Crystal	Symmetry	Case	Functional	Strain energy per atom [meV per atom]	Mean in-plane stress (negative in compression) [GPa]
Mn2 Ta4 V1 W1	P4/mmm	+3% equibiaxial strain in (001), other strain components zero	PET-MAD-S 1.6 (machine-learned potential)	42.46	14.35